Crystal  Theory  Result
I41/a SrWO4(001)/Pa-3 RuS2(100) interface  r²SCAN+rVV10  work of separation 1.33 J/m²; shortest distance across 2.23 Å; interface dipole -0.683 eV
R-3c Fe2O3(0001) on top of Pbcn AlTaO4(010)  r²SCAN+rVV10 with HSE06 band edges  valence offset (film less substrate) 0.891 eV; conduction offset (film less substrate) -0.649 eV